First-principles data

We ran GGA-PBEsol on PdCuSn6 (space group R-3) and found that its lowest zone-center optical phonon frequency (negative if imaginary) is 37.07 cm⁻¹.